Zn4AsPN6 (space group Cm, monoclinic) (biaxial ε_∥ = +2%, (010) plane) was studied in PET-OMAD-S (machine-learned potential), where its total energy per atom referenced to zero strain equals 8.849 meV per atom and its half-trace of the in-plane stress tensor (compression negative) equals 6.416 GPa.
Within LDA, Al3CuRu2W2 (space group P4mm, tetragonal) is found to have a calculated bandgap of 0.00 eV.
Within AM05, NiPt2Si6 (space group P-3m1, trigonal) is found to have a heat of formation of -0.46 eV per atom.
InGa5PBi5 (space group P3m1, trigonal) was studied in PET-MAD-S 1.6 (machine-learned potential), where its volume per atom equals 31.0 A^3/atom.